Computed values

ferroelectric orthorhombic HfO₂, pair made of a Si-for-Hf substitution and a C-for-O substitution, charge +1, spin 1/2, on the O site with 4 Hf at a mean 2.18 Å, about C1 symmetry, nucleus: Hf with 7 O at 2.01 to 2.36 Å, 3.23 Å from the atom with the most spin
functional: DD-PBE0 on HSE06 geometries
remark: the electron may be partly the host's own
integrated spin magnetization in the atom's Voronoi volume: 0.009 electrons